Computed values

[r2SCAN molecular dynamics] initially bare TiN(100), then modified (N replaced by 2 O: 11.2 per nm²), recoil ejection of TiO from the surface, kick along the outward normal to the group TiO as a whole with ligands that it shared with its neighbours, which has 4 Ti-O and 2 O-Ti bonds to the surface and whose Ti lies 0.44 Å below the highest atom, 0.71 nm² cell at 0 K, one trajectory after a recoil of 11.08 eV: instantaneous restoring force experienced by the TiO moiety at time 111.62 fs = 0.68 eV/Å, instantaneous restoring force experienced by the TiO moiety at time 148.1 fs = 0.28 eV/Å, instantaneous restoring force experienced by the TiO moiety at time 190.21 fs = 0.15 eV/Å